Computed values

* monoclinic AlBO3 (C2/c), temperature: 300: r2SCAN meta-GGA lattice thermal conductivity along c at 300 K by the Boltzmann equation in r2SCAN 39.81 W/(m K)
* orthorhombic InSbSeS2 (Pnma): r²SCAN+rVV10 volume 25 Å³/atom
* tetragonal CsYFe4As4 (P4/mmm): r2SCAN meta-GGA density 6.02 g/cm³, energy above competing phases 89 meV/atom, cohesive energy 3.99 eV/atom, states at Fermi level 0.26 per eV per atom
* orthorhombic BiMnCrO5 (Pbam): r²SCAN+U (remark: the magnetic order is undecided) net moment 0.8 μB/atom
* Nb2Be3Si (R-3m): r2SCAN meta-GGA bulk modulus 183 GPa
* orthorhombic BaBiCuSe3 (Pnma): r2SCAN meta-GGA net moment 0.0 μB/atom
* monoclinic Pd5P8S2 (P2_1/c): r²SCAN+rVV10 density 5.41 g/cm³, energy above competing phases 9 meV/atom, cohesive energy 4.27 eV/atom
* orthorhombic YCoC (Pmmm): r2SCAN meta-GGA bulk modulus 135 GPa